DFT results

Q: What does r2SCAN meta-GGA give for a (101) slab of TiLi2TeO6 (space group Pnn2, No. 34)?
A: The specific surface energy is 0.91 J/m².

Q: What does HSE06 hybrid DFT give for juangodoyite Na2CuC2O6?
A: The calculated smallest valence-to-conduction band separation at the same k-point is 4.30 eV.

Q: What does r2SCAN meta-GGA give for CaSrGe (space group F-43m, No. 216)?
A: The magnetic moment is 0.00 Bohr magnetons per atom.

Task: estimate the r2SCAN+U result for Rb2MnH3P2O8F2 (space group P21, No. 4).
Answer: K0 30 GPa